First-principles data

1. RuTi2 (I4/mmm): r2SCAN formation energy -0.57 eV/atom
2. Hf4Ga2CN (P-3m1): HSE06 (remark: doubtful: it includes the strain energy of another functional's geometry) formation energy -1.02 eV/atom
3. ScBiO3 (R-3): r2SCAN formation energy -2.48 eV/atom
4. monoclinic Pb2CaMoO6 (C2/m): revTPSS (remark: doubtful: it includes the strain energy of another functional's geometry) formation energy -1.89 eV/atom
5. tetragonal Hg6SeTe5 (P-4m2): optB86b-vdW (remark: doubtful: it includes the strain energy of another functional's geometry) formation energy -0.07 eV/atom
6. AgCNS (C2/c): PBEsol formation energy 0.27 eV/atom [measured: formation enthalpy 21 kcal/mol]
7. monoclinic Ag2CdSiSeTe3 (Cm): PET-OMat-S (machine-learned potential) formation energy -0.22 eV/atom
8. monoclinic Hf3Te2SeH3I3 (Cm): SevenNet-l3i5+D3(BJ) (machine-learned potential) formation energy -1.01 eV/atom